Within r2SCAN, from the Fermi surface, L12 Cu3Ag (space group Pm-3m) is found to have a mean plasma frequency of 8.52 eV.
Al5Sb3Te3 (space group Pmm2) was studied in r2SCAN+rVV10, where its lattice thermal conductivity along a at 300 K by the Boltzmann equation in r2SCAN equals 12.55 W/(m K), its lattice thermal conductivity along b at 300 K by the Boltzmann equation in r2SCAN equals 5.26 W/(m K), its lattice thermal conductivity along c at 300 K by the Boltzmann equation in r2SCAN equals 6.69 W/(m K), its free path beyond which half of the heat is carried at 300 K by the Boltzmann equation in r2SCAN equals 52.4 nm, its mean lattice thermal conductivity with one isotope of each element at 300 K by the Boltzmann equation in r2SCAN equals 8.54 W/(m K) and its share of the heat-carrying phonons' scattering that is by four-phonon collisions at 300 K by the Boltzmann equation in r2SCAN equals 17.3 %.
Within HSE06+D3, of the electrons alone, at long wavelengths, zirconium diselenide (space group P-3m1, no. 164) is found to have a birefringence of 0.759 and a refractive index of 3.300.
Within DFT-r2SCAN, CrPrB4 (space group Pbam, no. 55) is found to have a density of 6.09 g/cm³, an energy above competing phases of -3 meV/atom and a states at Fermi level of 0.06 per eV per atom.